First-principles data

PBEsol gives β-HfMo2O8 (C2/c, No. 15) (ε_biax = -1% in the (001) plane) a strain-induced change in total energy of 1.658 meV per atom and an avg. in-plane stress (+ = tension) of -2.116 GPa.